First-principles data

| compound | symmetry | case | theory | remark | result |
|---|---|---|---|---|---|
| monoclinic zirconium oxide | - | cobalt at the zirconium position, charge +2, spin 5/2, about C1 symmetry, nucleus: O with 3 Zr at 2.15 to 2.23 Å, 2.93 Å from the atom with the most spin | HSE06 | a lower, rearranged state exists; the ground state is unsure | ¹⁷O Fermi contact term -9.96 MHz; ¹⁷O anisotropic HFCC A_aniso (A∥ = A_iso + 2A_aniso) -24.5 MHz; oxygen-17 quadrupole coupling constant (QCC) -13.1 MHz; asymmetry of the EFG tensor 0.03; Voronoi atomic spin population ρ 0.794 electrons; local s-channel spin population (PAW-sphere projection) 0.012 electrons |
| hafnium dioxide | Pca2₁, #29 | defect pair of aluminum at the hafnium position and tantalum at the hafnium position, charge -1, spin 1/2, about C1 symmetry, nucleus: O with 1 Ta at 2.11 Å and 3 Hf at 2.12 to 2.26 Å, 2.11 Å from the atom with the most spin | DD-PBE0 on HSE06 geometries | the electron may be partly the host's own | ¹⁷O Fermi contact term 1.16 MHz; ¹⁷O anisotropic HFCC A_aniso (A∥ = A_iso + 2A_aniso) -3.65 MHz; Voronoi atomic spin population ρ 0.043 electrons |